Calculated properties

Formula & Space group & Method & Hill shear modulus [GPa] & Hill-averaged Young's modulus [GPa] & Highest zone-center phonon frequency of the computed cell [cm-1] & Mixing energy relative to ZrOS and ZrOTe in the P213 structure [meV/atom] & Voigt-Reuss-Hill Poisson ratio ν_VRH & Longitudinal sound velocity vl (polycrystalline) [km/s] \\
\hline
rhombohedral Zr4O4TeS3 & No. 146 & MACE-MPA-0 (machine-learned potential) & 40.37 & 108.6 & 504.4 & 37.86 & 0.345 & 5.547 \\